Simulation summary

Y$_2$VTe$_5$ in P-1, #2; r2SCAN+rVV10; formation enthalpy: -1.14 eV/atom